DFT results

Compound; Case; Functional; Remark; Intrinsic coercive field for forward switching, from the steepest slope of the energy path [MV/cm]; Intrinsic Ec from the steepest slope of the path (backward) [MV/cm]
polar orthorhombic (Pca21) HfO2 with Sr on 3.12% of the cation sites and compensating vacancies on 1.56% of the O sites; (111) film at -3% biaxial strain, one quasi-random Hf31SrO63 cell, uniform polarization reversal with oxygen crossing the cation planes, through Pbcm; DFT-PBEsol; "the same calculation in r2SCAN+rVV10 missed its lab check; real films switch at far lower fields"; 17.3; 21.8
Pb-doped polar orthorhombic Hf0.5Zr0.5O2 (Pca2₁) with Pb on 9.38% of cation sites and charge-compensating vacancies on 4.69% of O sites; zero stress, single Zr15Hf14Pb3O61 SQS cell, homogeneous polarization switching with polar and spacer layers interchanged; DFT-r2SCAN; "the same calculation in r2SCAN+rVV10 missed its lab check; real films switch at far lower fields"; 7.0; 2.8
HfO2 in the polar orthorhombic Pca2_1 structure doped with Sn at 6.25% of cation sites and containing uncompensated O vacancies at 1.56% of O sites; zero stress, single Hf30Sn2O63 SQS cell, homogeneous polarization switching with polar and spacer layers interchanged; DFT-r2SCAN; "the same calculation in r2SCAN+rVV10 missed its lab check; real films switch at far lower fields"; 15.2; 16.3
polar o-Hf0.5Zr0.5O2 co-doped on the cation sublattice with Ga (6.25%) and Ta (6.25%); zero external stress, single Hf14Zr14Ga2Ta2O64 SQS cell, concerted ferroelectric switching by O migration across the cation layers via Pbcm; DFT-r2SCAN; "the same calculation in r2SCAN+rVV10 missed its lab check; real films switch at far lower fields"; 15.2; 14.8
polar o-ZrO2 co-doped on the cation sublattice with Gd (3.12%) and Nb (3.12%); zero stress, single Zr30GdNbO64 SQS cell, homogeneous polarization switching with polar and spacer layers interchanged; r2SCAN+rVV10; "this method missed its lab check; another path to the same state is lower; real films switch at far lower fields"; 14.2; 12.9
wurtzite Al0.75Sc0.25N co-doped with Zn on 4.17% of cation sites and O on 4.17% of anion sites; 0 GPa, one Al34Sc12Zn2N46O2 quasirandom supercell, spatially uniform +P to −P switching through P6_3/mmc; DFT (LDA); "the same calculation in r2SCAN+rVV10 missed its lab check; real films switch at far lower fields"; 14.2; 13.6
polar orthorhombic (Pca21) ZrO2 with Sc on 6.25% of the cation sites and compensating vacancies on 1.56% of the O sites; (001) film at +1% biaxial strain, one quasi-random Zr30Sc2O63 cell, uniform polarization reversal through the tetragonal structure; r2SCAN+rVV10; "this method missed its lab check; real films switch at far lower fields"; 8.4; 7.7
Nd-doped polar orthorhombic HfO2 (Pca2₁) with Nd on 12.5% of cation sites and charge-compensating vacancies on 3.12% of O sites; zero external stress, single Hf28Nd4O62 SQS cell, concerted ferroelectric switching by O migration across the cation layers via Pbcm; DFT-PBEsol; "the same calculation in r2SCAN+rVV10 missed its lab check; the polar phase is strongly distorted; includes an atom's hop to another site; real films switch at far lower fields"; 16.7; 17.4